crystal; case; theory; remark; result
Ir substituting for one Si atom at a depth of 0.6 Å in Co/Si-terminated CoSi(100); -; rev-vdW-DF2; this method missed its lab check on pure metals; segregation energy ΔE_seg referenced to a like site 4.4 Å beneath the surface (negative values favour this site) -0.63 eV
a-Ga-Zn-O (cation ratio Ga:Zn = 1:5); "Zn atom (bonded to 4 O; to 3 O without the defect; 2.53 Å from the defect) at interstitial H (charge -1; as a hydroxyl; nearest metals Zn at 2.4 Å, Zn at 2.5 Å, Zn at 2.5 Å, Zn at 2.6 Å and Ga at 2.8 Å)"; DFT-r2SCAN; "not checked against measurements; a learned potential made the glass; metals trap two of the electrons, and in HSE06 such forms are almost never as stable as charge +1; includes a lasting rearrangement of the glass; without the cell's charged background, about 0.2 eV higher per unit of positive charge; with the core hole its sign may differ"; "initial-state Zn 1s core-level binding energy shift relative to the Zn average in the defect-free film -0.17 eV; change in the atom's initial-state Zn 1s binding energy on introducing the defect -0.29 eV"
otherwise clean GaAs(001)-β2(2×4); "reaction H2(g) + CH3* → H* + CH4(g) (exchange with a surface group; the molecule's H atom bonds to the surface group's C atom, and the rest of the molecule stays on the surface) at a surface Ga atom at the trench's edge, a neighbouring As bears H, 2.55 nm² cell"; HSE06-D3(BJ)//r2SCAN+rVV10; not checked against measurements; "reaction energy ΔE, separated reactants → separated products 0.23 eV; reaction energy ΔE, separated reactants → separated products, at the most favorable site found -0.27 eV; energy change from separated reactants to products still adsorbed on the surface -0.05 eV"
Ti(CH3)Cl3(ads) → TiCl3(ads) + CH3(ads) on Al3Ti(110) with Al termination; -; rev-vdW-DF2; the program warned about an electronic state; "titanium-carbon distance in the activated complex (bond being broken) 3.61 angstrom; absolute value of the transition-state imaginary frequency, frozen slab 67 cm⁻¹; Q_ads^TS (Bader, net) -1.83 e; zero-point vibrational energy correction to the forward reaction barrier -0.05 eV"
bare Cu(111); band of the C-H stretch of CH bonded to two C and Cu (4 modes per cell) at the reacting site after the step RuCp2 → Ru(C5H5)* + C5H5*, 0.9 nm² cell; r2SCAN+rVV10; "such values missed their lab check in r2SCAN+rVV10; the product may have lower forms"; "mean harmonic wavenumber weighted by IR intensity 3179 cm⁻¹; anharmonic frequency (Morse estimate) 3051 cm⁻¹; harmonic wavenumber with deuterium substituted for hydrogen 2355 cm⁻¹"
amorphous InGaZnO4; "O atom (bonded to 1 In, 1 Ga and 2 Zn; 2.69 Å from the defect) at an O vacancy with one H 2.3 Å away (charge -1; as H on metal; the missing O was bonded to 1 In and 2 Ga; the metals nearest to the vacant site are Ga at 1.5 Å, Zn at 1.6 Å, Zn at 2.3 Å, Ga at 2.5 Å and Ga at 3.0 Å)"; LAK on r2SCAN geometries; "such values missed their lab check; a learned potential made the glass; metals trap two of the electrons, and in HSE06 such forms are almost never as stable as charge +1"; NQCC C_Q for ¹⁷O -2.33 MHz
hydroxylated hexagonal La2O3(0001), with 10.0 OH per nm²; "band of the O-H stretch of weakly hydrogen-bonded OH bonded to three La (the higher in wavenumber of 2 such; one mode per cell) at the reacting site after the step O-HfCl3* + H2O → O-HfCl2(OH)* + HCl (earlier: HfCl4 binds at O-H and loses Cl as HCl), 1.2 nm² cell"; DFT-PBEsol; "one of several forms of this termination; the product may have lower forms"; average bond length for the stretching mode 0.978 angstrom
α-cristobalite SiO2(101) with a single-silanol density of 4.9 nm⁻²; "band of the bend of OH bonded to B (mixed with the Si-O stretch of O bonded to B and Si; B-O stretch of O bonded to B and Si; the highest in wavenumber of 3 such; one mode per cell) at the reacting site before the step B-O-H* + Hf(NMe2)4 → B-O-Hf(NMe2)3* + HNMe2 (earlier: BCl3 binds at O-H and loses Cl as HCl, then H2O replaces the grafted group's Cl with OH, releasing HCl (twice)), 1.6 nm² cell"; DFT-PBEsol; "not checked against measurements; rough, from few k-points"; total in-plane IR intensity per cell (both components added) 160 km/mol